| compound | space group | system | lab value | method | result |
|---|---|---|---|---|---|
| ZrCl3 | C2/m | - | - | r2SCAN+D4 | calculated band gap E_g 0.53 eV |
| Ni3SnSbS2 | R-3m, No. 166 | - | - | DFT (PBEsol) | phonon contribution to the resistivity at T = 300 K along the best-conducting axis 15.13 micro-ohm cm; maximum-to-minimum directional resistivity ratio 2.16; electron-phonon resistivity at 77 K in the Ziman approximation 3.16 micro-ohm cm; temperature coefficient of the phonon-limited resistivity at 300 K 0.36 % per K; Drude scattering time τ at 300 K 16.0 fs; Drude plasma frequency ω_p from PBEsol 4.07 eV |
| PtTe | R-3m | - | - | rev-vdW-DF2 | D_calc 10.96 g/cm3; N(E_F) 0.55 per eV per atom |
| TlTeO2F | Cm, No. 8 | - | - | DFT (r2SCAN) | net magnetic moment μ 0.00 Bohr magnetons per atom |
| CaAcBC2 | P21/m | - | - | DFT (r2SCAN) | net magnetic moment μ 0.00 Bohr magnetons per atom |
| Na2Ti(BO3)2 | R-3, No. 148 | - | - | DFT (r2SCAN) | calculated band gap E_g 3.33 eV |
| CaPtSi | I41md | - | - | DFT (PBEsol) | D_calc 7.14 g/cm3; N(E_F) 0.45 per eV per atom |
| LaGaN2 | I-42d, No. 122 | - | - | DFT (r2SCAN) | maximum eigenvalue of the hole effective-mass tensor 3.13 m_e; vertical energy spacing from the valence band edge to the next band below 0.59 eV; minimum CB to CB+1 separation ΔE_min around the CBM 0.85 eV; smallest separation ΔE_min to the next band for near-edge hole states 0.42 eV |
| double perovskite LiBa2ReO6 | - | - | - | r2SCAN+rVV10 | formation energy per atom -2.65 eV per atom |
| BaAuIn3 | I4mm | - | - | DFT (r2SCAN) | D_calc 8.09 g/cm3; ΔE vs. competing phases -20 meV atom⁻¹; crystal binding energy relative to isolated atoms 3.15 eV per atom; N(E_F) 0.39 per eV per atom |
| RbRu2P2 | I4/mmm, No. 139 | - | - | DFT (r2SCAN) | electrical resistivity of a square nanowire 8 nm wide at 300 K (r2SCAN) 30.3 micro-ohm cm |
| PdGaAl | F-43m, No. 216 | - | - | DFT (r2SCAN) | atomic volume 17.1 Å³/atom |
| α-FASnI3 | Amm2, No. 38 | - | - | hybrid DFT (HSE06) | calculated smallest valence-to-conduction band separation at the same k-point 1.24 eV |
| CsLiMoO4 (cesium lithium molybdate) | P3, No. 143 | - | - | r2SCAN+U | net magnetic moment μ 0.00 Bohr magnetons per atom |
| OsRhAl2 | I4/mmm, No. 139 | - | - | phonons alone in r2SCAN, at 300 K | r2SCAN electron mean free path at 300 K 31.2 nm |
| Na3MoO4Cl | P4/nmm, No. 129 | - | - | DFT (r2SCAN) | electronic contribution to the dielectric constant 2.58; lowest optical phonon frequency 86 cm^-1; frequency of the highest optical mode at the Γ point (LO–TO splitting included) 920 cm^-1; frequency ω for in-phase motion of sodium and its periodic copies 189 cm^-1 |
| TaNbTc2 | Fm-3m | - | - | DFT (r2SCAN) | calculated band gap E_g 0.00 eV |
| Ta3O7F | Cmm2, No. 35 | - | - | r2SCAN+rVV10 | calculated band gap E_g 2.89 eV |
| Nb2Si | I4/mcm, No. 140 | - | - | PBEsol with the coupling to phonons | linear specific heat coefficient 5.87 mJ/(mol K²) |
| rock salt lanthanum monoselenide | Fm-3m, No. 225 | - | - | DFT (PBEsol) | phonon contribution to the resistivity at T = 300 K along the best-conducting axis 17.37 micro-ohm cm; maximum-to-minimum directional resistivity ratio 1.00; electron-phonon resistivity at 77 K in the Ziman approximation 3.36 micro-ohm cm; temperature coefficient of the phonon-limited resistivity at 300 K 0.35 % per K; Drude scattering time τ at 300 K 9.3 fs; Drude plasma frequency ω_p from PBEsol 5.50 eV |
| Ba2MoO5 | P4mm | - | - | hybrid DFT (HSE06) | calculated smallest valence-to-conduction band separation at the same k-point 3.99 eV |
| Ta4C3 | R3m | - | - | DFT (r2SCAN) | D_calc 14.67 g/cm3; ΔE vs. competing phases 59 meV atom⁻¹; crystal binding energy relative to isolated atoms 8.47 eV per atom; N(E_F) 0.19 per eV per atom |
| Na3NbO4 (sodium orthoniobate) | R3m, No. 160 | - | - | DFT (r2SCAN) | static dielectric constant 16.4 |
| RbTl2BS3 | P21/m, No. 11 | - | - | DD-r2SCANH with spin-orbit coupling | calculated band gap E_g 2.40 eV |
| Nb2MoB2 | P4/mbm | - | - | PBEsol with the coupling to phonons | linear specific heat coefficient 3.93 mJ/(mol K²) |
| LuAg2 | I4/mmm, No. 139 | - | - | DFT (PBEsol) | maximum-to-minimum directional resistivity ratio 1.03; phonon contribution to the resistivity at T = 300 K along the best-conducting axis 7.46 micro-ohm cm; ρ(300 K) for 8 nm × 8 nm wire 21.5 micro-ohm cm; Drude scattering time τ at 300 K 26.1 fs; Drude plasma frequency ω_p from PBEsol 4.98 eV; electron-phonon resistivity at 77 K in the Ziman approximation 1.50 micro-ohm cm |
| Rb2Lu2HfO6 | Cm, No. 8 | - | - | r2SCAN, of the electrons alone, at long wavelengths | birefringence magnitude 0.188; optical index n 1.822 |
| ZrRuSb | P63mc, No. 186 | - | - | DFT (r2SCAN) | formation energy per atom -0.61 eV per atom |
| V2H (divanadium hydride) | P42/nnm, No. 134 | - | - | DFT (r2SCAN) | ω_max(Γ) without LO-TO splitting 1705 cm^-1; lowest optical phonon frequency 186 cm^-1; frequency ω for in-phase motion of hydrogen and its periodic copies 1516 cm^-1 |
| Cu2AlBS4 | I-4, No. 82 | temperature: 300 | - | DFT (r2SCAN) | lattice contribution to the thermal conductivity at 300 K, maximized over direction (Boltzmann equation, r2SCAN functional) 8.32 W/(m K); lattice contribution to the thermal conductivity at 300 K (directional average, single isotope per element, r2SCAN + BTE) 7.33 W/(m K); four-phonon contribution to the total scattering rate of heat-carrying phonons at 300 K (BTE, r2SCAN) 10 %; κ-weighted median phonon MFP (r2SCAN, BTE, 300 K) 185.5 nm |
| SrLaAlO4 (SLAO) | I4mm, No. 107 | temperature: 300 | SrLaAlO4 (I4/mmm): thermal conductivity = 6.1 W/(m K) (single crystal, Yb-doped laser crystal) | Boltzmann equation in r2SCAN | average lattice thermal conductivity at 300 K from the Boltzmann transport equation with r2SCAN 9.19 W/(m K); lowest directional κ_L at 300 K (r2SCAN) 7.50 W/(m K); r2SCAN anisotropy ratio (max/min) of the lattice thermal conductivity κ_L at 300 K 1.3; mean phonon Γ/ω (r2SCAN, 300 K) 2.2 %; relative coherence contribution to the lattice thermal conductivity at 300 K (BTE, r2SCAN) 4 % |
| Y4MgAg3 | Im-3m | - | - | DFT (r2SCAN) | D_calc 5.94 g/cm3; ΔE vs. competing phases 26 meV atom⁻¹; N(E_F) 0.67 per eV per atom |